Simulation summary

| Formula | System | Theory | Remark | Mean energy of the minority-spin Ge p level in the valence band (above the valence band edge) [eV] | Bottom of the minority-spin Ge p level in the valence band (above the valence band edge) [eV] | Top of the minority-spin Ge p level in the valence band (above the valence band edge) [eV] | Filling of the minority-spin Ge p level in the valence band [%] | Share on Ge of the minority-spin Ge p level in the valence band [%] |
|---|---|---|---|---|---|---|---|---|
| P-4m2 InAlP2 doped with 1.4×10^21 cm^-3 Ge on P sites (6.25% substitution) | periodically doped ordered alloy, neutral impurities, r2SCAN cell parameters from before doping, excluding SOC | TASK on r2SCAN geometries | not checked against measurements; its carriers are neither clearly free nor bound; the valence band edge is ill-defined | -0.050 | -0.61 | 0.48 | 63 | 28 |